* Zr5Ti3Se8 (Cm): DFT-r2SCAN (remark: doubtful: the cell and its end members may not have kept one structure) alloy formation enthalpy from the Pnma parent compounds TiSe and ZrSe 9.281 meV per atom